| Crystal | Symmetry | Case | Functional | Result |
|---|---|---|---|---|
| Ca2NiPtGa | Imm2 | - | MS-PBEl | N(E) within ~0.2 eV of EF 0.474 states/eV per atom |
| Cd4BiTeSBr | I-4m2 | keeping the Ca4BiTeSBr lattice | rVV10 | N(E) within ~0.2 eV of EF 0.451 states/eV per atom |
| Heusler ScNi2Sn | Fm-3m | - | HSE06 hybrid DFT | N(E) within ~0.2 eV of EF 0.409 states/eV per atom; average electron speed at the Fermi level 5.518 10⁵ m/s |
| SrCaAuAg | F-43m | - | r2SCAN meta-GGA | N(E) within ~0.2 eV of EF 0.700 states/eV per atom; average electron speed at the Fermi level 6.240 10⁵ m/s; direction-averaged Drude plasma frequency 5.770 eV; ρ × λ (directional average) 10.67 10⁻¹⁶ Ω m² |
| ZrIrRhIn | I-4m2 | - | DFT-LDA | N(E) within ~0.2 eV of EF 0.268 states/eV per atom; average electron speed at the Fermi level 7.228 10⁵ m/s |
| CsCl-type rhodium aluminide | - | (110) plane strained biaxially by -3%, remaining dimensions unchanged | r2SCAN+rVV10 | N(E) within ~0.2 eV of EF 0.230 states/eV per atom; average electron speed at the Fermi level 6.245 10⁵ m/s; strain energy 43.07 meV atom⁻¹; average in-plane stress (σxx + σyy)/2 (tensile > 0) -18.71 GPa |
| Ti2MoPd | P4/mmm | - | DFT (PBEsol) | N(E) within ~0.2 eV of EF 0.685 states/eV per atom; average electron speed at the Fermi level 3.264 10⁵ m/s; polycrystalline shear modulus in the Voigt-Reuss-Hill approximation 56.51 GPa; Hill-averaged Young's modulus 153.5 GPa; C11 282.7 GPa; C12 143.9 GPa |
| TiNi4Ga | Cmmm | - | DFT-LDA | N(E) within ~0.2 eV of EF 0.789 states/eV per atom |
| BAlNP | Pmc2_1 | - | DFT (PBEsol) | N(E) within ~0.2 eV of EF 0.205 states/eV per atom |
| ZrTaV2Ge2 | P4mm | - | r2SCAN-L | N(E) within ~0.2 eV of EF 0.415 states/eV per atom |
| Ti3GaC | Cmcm | uniaxial [001] strain of -2.4%, laterally clamped | r2SCAN meta-GGA | N(E) within ~0.2 eV of EF 0.608 states/eV per atom; strain energy 9.043 meV atom⁻¹; longitudinal stress in uniaxial tension (+) or compression (−) -8.883 GPa |
| Rh4AgLi | Pmmm | strained +1.2% in shear between [010] and [001] | DFT (PBEsol) | N(E) within ~0.2 eV of EF 1.180 states/eV per atom; strain energy 0.625 meV atom⁻¹; stress in shear 1.224 GPa |